We ran PBEsol ΔSCF on r2SCAN+rVV10 geometries on a surface Al atom (bonded to 9 Al, and to N of the adsorbate; 0.1 Å above the adsorbate-free surface's top heavy atom; one of 2 alike) beside the adsorbed product of the step NH3 → NH2* + H* (NH3 dissociates at a bond to H) on pristine Al(111) (at a coverage of 0.91/nm²) (remark: its lab check passed, but had no case like this; the product may have lower forms) and found that its Al 2p3/2 binding energy (referenced to the Fermi level, calibrated to one measured line) is 73.05 eV and its ΔE_B(Al 2p3/2) relative to the substrate line is 0.41 eV.